DFT results

TiCuAl (I4mm), neutral Cu vacancy, 27-atom cell, from the pure elements by PET-OMAD-S (machine-learned potential) -> formation energy E_f 1.17 eV